Simulation summary

amorphous In-Zn oxide (In:Zn = 1:3), Zn atom (bonded to 5 O; 2.28 Å from the defect) at interstitial H (charge +1; as a hydroxyl; nearest metals Zn at 2.2 Å, Zn at 2.3 Å, In at 2.7 Å, In at 2.8 Å and Zn at 2.9 Å) by LAK on r2SCAN geometries (remark: such values missed their lab check; a learned potential made the glass) -> electric quadrupole interaction constant C_Q(⁶⁷Zn) 17.9 MHz
a-InGaZnO<sub>4</sub> (cooling rate 270 K/ps), Zn atom (bonded to 4 O at 1.92 to 2.14 Å), defect-free, quenched sample 6 by HSE06 on r2SCAN geometries (remark: such values missed their lab check; a learned potential made the glass) -> electric quadrupole interaction constant C_Q(⁶⁷Zn) 24.3 MHz
amorphous InGaZnO_x (In/Ga/Zn molar ratio 5/1/3), Zn atom (bonded to 5 O; 3.52 Å from the defect) at an O vacancy (charge +2; the missing O was bonded to 3 In; nearest metals In at 2.1 Å, In at 2.4 Å, In at 2.5 Å, Ga at 3.1 Å and Zn at 3.5 Å) by HSE06 on r2SCAN geometries (remark: such values missed their lab check; a learned potential made the glass) -> electric quadrupole interaction constant C_Q(⁶⁷Zn) 20.0 MHz
amorphous InGaZnO_x (In/Ga/Zn molar ratio 1/3/2), Zn atom (bonded to 4 O at 1.96 to 2.03 Å), defect-free, quenched sample 4 by r2SCAN (remark: such values missed their lab check; a learned potential made the glass) -> electric quadrupole interaction constant C_Q(⁶⁷Zn) 18.0 MHz, electric field gradient asymmetry parameter 0.53